Computed values

Crystal; Symmetry; Method; Eg (r2SCAN starting point of G0W0) [eV]
hexagonal YInO3; P6_3cm; derived from DFT (r2SCAN); 2.64